{"formula": "Mn at the Σ3 (112)[1-10] symmetric tilt grain boundary in fcc Rh", "case": "substituting for Rh, 2.83 solute atoms per nm²", "xc": "PBEsol", "remark": "the solute's site lies off the boundary plane", "Mn solute magnetic moment [μB]": 2.97}
{"formula": "Mn at the Σ3 (112)[1-10] symmetric tilt grain boundary in fcc Ir", "case": "substituting for Ir, 2.76 solute atoms per nm²", "xc": "PBEsol", "Mn solute magnetic moment [μB]": 2.62}
{"formula": "Mn_Sc substitutional defect at the Σ11 (113)/[1-10] symmetric tilt GB in L1₂ Al3Sc", "case": "with 1.81 solute atoms per square nanometre", "xc": "LDA", "Mn solute magnetic moment [μB]": 2.63}
{"formula": "Mn_Co at the Σ5 (310)[001] STGB in fluorite-type CoSi2", "case": "with 1.12 solute atoms per square nanometre", "xc": "LDA", "remark": "a lower structure may exist", "Mn solute magnetic moment [μB]": 2.32}